K2Ge4O7 [P-3] was studied in r2SCAN, where its volume per atom equals 17.0 Å3/atom. Within PBE, Ca1 Li1 Mg1 Y1 [F$\bar{4}$3m, #216] is found to have a volume per atom of 28.7 Å3/atom.